Calculated properties

GGA-PBEsol run on ordered W0.5Mo0.5S2, sheet, uniaxial strain εyy = +3%, y in-plane and ⊥ shortest lattice vector finished: electron affinity = 4.19 eV
SevenNet-0 (machine-learned potential) run on AlRhCo in Pmmm, orthorhombic finished: volume = 16.1 Å³ per atom
GGA-PBE run on ordered Si0.125Ge0.875 in Pmm2, orthorhombic (remark: without LO-TO splitting) finished: highest zone-center phonon frequency = 371 cm⁻¹
WC run on Ni3PtGeSi3 in Pm, monoclinic finished: theoretical band gap = 0.00 eV